First-principles data

zinc-blende indium monophosphide [F4̄3m], interstitial platinum atom, 1 × 10²⁰ neutral defects per cubic centimeter by PBEsol (partly with r2SCAN force constants) + T-matrix and Boltzmann transport (remark: the same calculation in r2SCAN missed its lab check; from a small supercell, whose images affect the defect strongly; rough, as an atom is too loosely held to be harmonic) => average phonon-defect scattering rate at 0.5 THz due to force-constant changes only 0.32 ns⁻¹, average phonon-defect scattering rate at 1 THz due to force-constant changes only 54 ns⁻¹, average phonon-defect scattering rate at 1.5 THz due to force-constant changes only 110 ns⁻¹, average phonon-defect scattering rate at 2 THz due to force-constant changes only 79 ns⁻¹, average phonon-defect scattering rate at 3 THz due to force-constant changes only 73 ns⁻¹